Simulation summary

We ran MACE-MPA-0 (machine-learned potential) on ReMoPBi$_3$ (Cm) and found that its cell volume per atom is 21.6 Å3/atom. We ran DFT-PBEsol on Ag2CdSiS2Se2 (C2) (-1.6% uniaxial strain along [010]) and found that its cell volume per atom is 23.1 Å3/atom. When CuGaSnSe$_4$ (I$\bar{4}$) (-1% biaxial strain in the (001) plane) is calculated with PET-OMat-S (machine-learned potential), the cell volume per atom is 25.7 Å3/atom. When ordered In$_{0.6}$Al$_{0.4}$P$_{0.4}$Sb$_{0.6}$ (R3m) (+2.4% uniaxial strain along [1-100]) is calculated with PET-OMat-S (machine-learned potential), the cell volume per atom is 30.1 Å3/atom. We ran PET-OMAD-S (machine-learned potential) on Ti3Al7 (C2/m) (-2.4% biaxial strain in the (001) plane) and found that its cell volume per atom is 15.0 Å3/atom. We ran DFT (r2SCAN) on beryllium diphosphide (BeP$_2$) (P2$_1$/c) and found that its cell volume per atom is 16.2 Å3/atom. When Fe$_5$Ir (Cmmm) (at 2.5 GPa) is calculated with DFT-PBEsol, the cell volume per atom is 11.6 Å3/atom. When MgIrLi$_2$ (I4/mmm) is calculated with DFT-PBEsol, the cell volume per atom is 14.5 Å3/atom. When CaMgTi$_4$O$_{10}$ (Amm2) (+0.5% uniaxial strain along [001]) is calculated with DFT-PBEsol, the cell volume per atom is 13.9 Å3/atom. We ran DFT (r2SCAN) on La2IrO5 (I4/m) (at 5 GPa) and found that its cell volume per atom is 14.3 Å3/atom. When YSc$_3$In$_2$N$_6$ (Amm2) is calculated with DFT (r2SCAN), the cell volume per atom is 12.5 Å3/atom. We ran DFT (r2SCAN) on ordered In$_{0.75}$Ga$_{0.25}$P (R$\bar{3}$m) (at 3 GPa) and found that its cell volume per atom is 19.1 Å3/atom. When Ni$_4$AgPdSn$_8$ (C2/m) (-2% biaxial strain in the (001) plane) is calculated with HISS, the cell volume per atom is 18.6 Å3/atom. We ran hybrid DFT (HSE06) on scandium orthotantalate (ScTaO$_4$) (P2$_1$2$_1$2) and found that its cell volume per atom is 11.7 Å3/atom. When Y3IrAl3SnGe (P-6) (-0.75% uniaxial strain along [11-20]) is calculated with hybrid DFT (HSE06), the cell volume per atom is 20.5 Å3/atom. When TiPd$_2$NiGe$_2$ (P$\bar{4}$m2) is calculated with DFT-PBEsol, the cell volume per atom is 14.8 Å3/atom. We ran DFT (r2SCAN) on FeNi$_2$Au (R$\bar{3}$m) (+1.5% biaxial strain in the (0001) plane) and found that its cell volume per atom is 13.2 Å3/atom. When barium cuprate (BaCuO$_2$) (Cmmm) (-0.8% uniaxial strain along [010]) is calculated with hybrid DFT (HSE06), the cell volume per atom is 15.2 Å3/atom. When ScZnIn$_2$ (P4/mmm) is calculated with DFT-PBEsol, the cell volume per atom is 19.6 Å3/atom. When Cu$_2$MoCl$_6$ (R$\bar{3}$) is calculated with rev-vdW-DF2, the cell volume per atom is 21.6 Å3/atom. When Pd4Ag3Al (I4/mmm) is calculated with MACE-MPA-0 (machine-learned potential), the cell volume per atom is 16.1 Å3/atom. We ran DFT (r2SCAN) on Y$_6$ScBN$_8$ (P2/m) and found that its cell volume per atom is 13.4 Å3/atom. When LaPdZn (Pnma) (-2% uniaxial strain along [001]) is calculated with SevenNet-l3i5 (machine-learned potential), the cell volume per atom is 22.0 Å3/atom. We ran hybrid DFT (HSE06) on Ta$_2$W$_3$Ni (C2) (at 8 GPa) and found that its cell volume per atom is 15.5 Å3/atom.